DFT results

r²SCAN predicts that the (110) surface of BaSnO3 in Pm-3m (cubic perovskite structure, 17.5 Å slab, relaxed in the 1×1 cell, a cut that shares one atomic plane's atoms between the two sides, with O outermost on both sides) (remark: may depend on the slab's thickness; may be a surface state) has an energy to raise an electron from the highest filled state to the vacuum level of 6.18 eV.